DFT results

Task: estimate the GGA-PBEsol result for Br6Cs2Th in Fm-3m.
Answer: theoretical smallest direct gap 4.134 eV

Q: What does HSE03 give for BaO6PbTi2 in Amm2 (ε = +2.4% along [010], all other strain components zero)?
A: The theoretical smallest direct gap is 3.694 eV.

Q: What does r²SCAN+D4 give for C10H12As2O4 in P-1?
A: The theoretical smallest direct gap is 4.184 eV.

Q: What does HSEsol give for ordered Mg0.25Cd0.75Se in P21/m?
A: The theoretical smallest direct gap is 0.800 eV.

Task: estimate the HSEsol result for Ag6O7Si2 in P2/c.
Answer: theoretical smallest direct gap 1.690 eV

Task: estimate the HSE06@PBE result for CdMg3S3Se in Amm2.
Answer: theoretical smallest direct gap 2.874 eV

Q: What does M05-2X give for AuF6GaNa2 in C2/m ((100) in-plane biaxial strain of +1%)?
A: The theoretical smallest direct gap is 8.380 eV.

Task: estimate the HSE result for Cu2HgS3SnTe in Cm (sheared by +5.4% between the [001] and [010] axes) (remark: doubtful).
Answer: theoretical smallest direct gap 0.498 eV

Q: What does HSE give for CaF6Te in C2/m?
A: The theoretical smallest direct gap is 5.765 eV and the median energy of the optical transitions is 10.30 eV.

Q: What does HSE give for Hf2Ti2SSe7 in P3m1 (remark: doubtful)?
A: The theoretical smallest direct gap is 0.819 eV.

Q: What does HISS give for As2C2F12N2Te4 in P21/c?
A: The theoretical smallest direct gap is 2.146 eV.

Q: What does HSE give for ordered Al0.5Ga0.5N in P3m1 ([11-20] axis strained uniaxially by +1.2%)?
A: The theoretical smallest direct gap is 3.723 eV and the hole mass (harmonic mean over directions) is 0.676 m_e.

Q: What does optB88-vdW give for AsNa2O4Y in P2/m?
A: The theoretical smallest direct gap is 1.988 eV.

Q: What does HSE give for O8SSeTe2 in Cm ([100] axis strained uniaxially by -1.6%)?
A: The theoretical smallest direct gap is 4.445 eV, the energy relative to the unstrained cell is 1.327 meV/atom and the uniaxial stress, positive in tension is -1.313 GPa.

Q: What does r²SCAN give for Rb2Ag2HfSe4 in C222?
A: The theoretical smallest direct gap is 2.465 eV.

Task: estimate the mBJ result for Ba4LiO12Ta3 in Im-3m.
Answer: theoretical smallest direct gap 4.200 eV